With PET-MAD-S 1.6 (machine-learned potential), we obtain for LaCN2F in Cmcm an atomic volume of 13 Å3/atom.

With DFT (PBEsol), we obtain for PtFeSi2 in P4/mmm an atomic volume of 12 Å3/atom.

Calculations on KLaSn2O6 in C2/m with r2SCAN meta-GGA yield an atomic volume of 19 Å3/atom.

With rVV10, we obtain for CH2P4 in P1 an atomic volume of 19 Å3/atom.